Calculations on NbRu2RhAl2 (P4mm) with PBEsol (remark: without LO-TO splitting) yield a maximum zone-center phonon frequency (no LO-TO splitting) of 375 cm⁻¹.
With PBEsol, we obtain for Ru incorporated on the Co sublattice (next to 8 Co and 4 Cu) in Co5NiCu2 (Pmm2) (1 in 20) a density of states within about 0.4 eV of the Fermi energy of 1.135 states/eV per atom, a degree of spin polarisation around E_F of -56.49 % and a maximum local spin moment of 1.694 μ_B.